When monoclinic Ta2Li (P21/m) (at 5 GPa) is calculated with CHGNet 0.3.0 (machine-learned potential) (remark: doubtful: it relaxed to a cell whose proportions differ from the given one's by over 8%), the frequency of the lowest Γ-point optical mode (negative values denote imaginary frequencies) is 58.98 cm-1.
When trigonal Ga2NP (P3m1) is calculated with r²SCAN, the frequency of the lowest Γ-point optical mode (negative values denote imaginary frequencies) is 70.14 cm-1.